Computed values

lithium iron fluoride (LiFe2F6) (No. 136) by r2SCAN with spin–orbit coupling → Fe orbital moment for magnetization along the c axis 0.035 Bohr magnetons, μ_orb of Fe (spins ∥ a) 0.028 Bohr magnetons